Simulation summary

Crystal, Space group, Method, Result
AuBaLaTe3, "Pnma, no. 62", r2SCAN+rVV10, quadrupole coupling size (La) 11.3 MHz; highest NQR line (La) 2.17 MHz
SrMgSbF, P4/nmm, DFT (r2SCAN), quadrupole coupling size (Mg) 0.030 MHz; highest NQR line (Mg) 0.009 MHz; field gradient Vzz (Sb) 1.81 ×10²¹ V/m²; field gradient's asymmetry (Sb) 0.00; quadrupole coupling size (Sb) 23.8 MHz; highest NQR line (Sb) 7.13 MHz